Calculated properties

ion-pair production in the gas phase (e + Ta(NH2)5 → Ta(NH2)4⁺ + NH2⁻ + e) was studied in B2GP-PLYP-D3(BJ)//ωB97X-D3(BJ) (remark: not checked against measurements), where its thermochemical threshold at 0 K equals 7.91 eV.

Within rev-vdW-DF2, Cu(111) with adsorbed CHC(O)CHO (remark: this method missed its lab check) is found to have a formation energy referenced to gas-phase CH4, H2O and H2 of 5.48 eV.

The bound vacancy–fluorine pair in Ir (#225) (vacancies in equilibrium, under 1 bar each of HF and H2, if no compound forms) was studied in r²SCAN+rVV10 on rescaled r²SCAN geometries (remark: not checked against measurements), where its log10 of the fluorine solubility (atoms per host atom) at 100 °C equals -64.1, its log10 of the fluorine solubility (atoms per host atom) at 400 °C equals -36.9 and its log10 of the fluorine solubility (atoms per host atom) at 800 °C equals -24.2.

Within HSE06 on r²SCAN geometries, an O atom (bonded to 2 Ga and 2 Zn at 1.86 to 2.24 Å) in amorphous InGaZnO4 of low density (5.53 g/cm³) (defect-free, quenched sample 6) (remark: such values missed their lab check; a learned potential made the glass) is found to have a C_Q(¹⁷O) of -2.19 MHz.